r2SCAN-D4//ωB97X-D3(BJ) predicts that the gas-phase dissociative ionization e⁻ + Ni(OH)(iPr-amd) → Ni(OH)⁺ + iPr-amd + 2 e⁻ (iPr-amd: N,N'-diisopropylacetamidinato) (remark: not checked against measurements) has a 0 K thermochemical threshold energy of 12.19 eV.

ωB97M-V//ωB97X-D3(BJ) gives the gas-phase dissociative electron attachment e⁻ + S(OtBu)2 → S(OtBu) + OtBu⁻ (remark: not checked against measurements) a 0 K thermochemical threshold energy of 1.02 eV.

CCSD(T)//ωB97X-D3(BJ) gives the gas-phase dissociative ionization e⁻ + BMe2(NC4H8) → BMe2⁺ + NC4H8 + 2 e⁻ (ligand: pyrrolidino) (remark: not checked against measurements) a 0 K thermochemical threshold energy of 11.44 eV.

B2GP-PLYP-D3(BJ)//ωB97X-D3(BJ) predicts that the gas-phase dissociative electron attachment e⁻ + Pd(OH)(dmap) → Pd(dmap) + OH⁻ (dmap: 1-dimethylamino-2-propoxo) (remark: not checked against measurements) has a 0 K thermochemical threshold energy of 1.22 eV.

CCSD(T)//ωB97X-D3(BJ) predicts that the gas-phase ion-pair formation e⁻ + S(OH)(OtBu) → S(OH)⁻ + OtBu⁺ (rearranged) + e⁻ (remark: not checked against measurements) has a 0 K thermochemical threshold energy of 7.19 eV.

ωB97M-V//ωB97X-D3(BJ) gives the gas-phase DI process e⁻ + TeH(NiPr2) → 2e⁻ + TeH⁺ + NiPr2 (remark: not checked against measurements) a 0 K thermochemical threshold energy of 10.64 eV.

B2GP-PLYP-D3(BJ)//ωB97X-D3(BJ) gives the gas-phase dissociative ionization e⁻ + PtMe3(NH2) → PtMe3 + NH2⁺ + 2 e⁻ (remark: not checked against measurements) a 0 K thermochemical threshold energy of 13.72 eV.

r2SCAN-D4//ωB97X-D3(BJ) gives the gas-phase dissociative electron attachment e⁻ + Cu(hfac)2 → Cu(hfac) + hfac⁻ (hfac: hexafluoroacetylacetonato) (remark: not checked against measurements) a 0 K thermochemical threshold energy of -0.37 eV.

B2GP-PLYP-D3(BJ)//ωB97X-D3(BJ) gives the gas-phase dissociative electron attachment e⁻ + Ti(SiH3)(NMe2)3 → Ti(NMe2)3 + SiH3⁻ (remark: not checked against measurements) a 0 K thermochemical threshold energy of 1.47 eV.

ωB97M-V//ωB97X-D3(BJ) gives the gas-phase dissociative electron attachment e⁻ + Pd(NH2)(hfac) → Pd(hfac)⁻ + NH2 (hfac: hexafluoroacetylacetonato) (remark: not checked against measurements) a 0 K thermochemical threshold energy of 0.14 eV.

PBE0-D3(BJ)//ωB97X-D3(BJ) gives the gas-phase dissociative ionization e⁻ + BMe3(SMe2) → BMe2(SMe2)⁺ + CH3 + 2 e⁻ (remark: not checked against measurements) a 0 K thermochemical threshold energy of 8.58 eV.

ωB97M-V//ωB97X-D3(BJ) gives the gas-phase dissociative ionization e⁻ + Sn(tBu)(NMe2)3 → Sn(tBu)(NMe2)2 + NMe2⁺ (rearranged) + 2 e⁻ (remark: not checked against measurements) a 0 K thermochemical threshold energy of 8.25 eV.

PBE0-D3(BJ)//ωB97X-D3(BJ) gives the gas-phase dissociative electron attachment e⁻ + Si(GeH3)(NMe2)3 → Si(NMe2)3 + GeH3⁻ (remark: not checked against measurements) a 0 K thermochemical threshold energy of 1.55 eV.

ωB97M-V//ωB97X-D3(BJ) predicts that the gas-phase dissociative ionization e⁻ + TaO(OH)(OtBu)2 → TaO(OtBu)2 + OH⁺ + 2 e⁻ (remark: not checked against measurements) has a 0 K thermochemical threshold energy of 18.48 eV.

r2SCAN-D4//ωB97X-D3(BJ) predicts that the gas-phase dissociative ionization e⁻ + Mo(vtms)(CO)5 → Mo(vtms)(CO)4⁺ + CO + 2 e⁻ (vtms: vinyltrimethylsilane) (remark: not checked against measurements; a structure keeps a stray imaginary mode) has a 0 K thermochemical threshold energy of 8.90 eV.

B2GP-PLYP-D3(BJ)//ωB97X-D3(BJ) gives the gas-phase ion-pair formation e⁻ + Ti(OMe)4(OMe2) → Ti(OMe)4⁻ + Me2O⁺ + e⁻ (remark: not checked against measurements) a 0 K thermochemical threshold energy of 10.06 eV.